Calculated properties

Q: What does PBEsol give for Fe4ZnB4 [P-4m2]?
A: The mean linear thermal expansion at 300 K in the full quasi-harmonic approximation by PBEsol is 9.2 10⁻⁶/K and the share of the positive part of the expansion at 300 K that modes with a negative Grüneisen parameter cancel, by PBEsol is 0.0 %.

Q: What does r²SCAN give for Zr3GeO8 [I-42m]?
A: The electronic permittivity by r2SCAN is 4.79.

Task: estimate the r²SCAN result for SrPbS2 [R-3m].
Answer: net magnetic moment 0.00 μB/atom

Q: What does r2SCAN, from the optical spectrum give for Y2Mo3Sn4 [Immm] (wavelength: 250, thickness: 10)?
A: The plasma energy of the free electrons is 3.12 eV.